Calculated properties

compound	space group	theory	remark	energy of mixing from TiNi2Al3 and TiCo2Al3 in the P4/mmm structure [meV/atom]
tetragonal Ti2CoNi3Al6 intermetallic	I4mm	PBEsol+SOC	doubtful: it includes the strain energy of another functional's geometry	8.674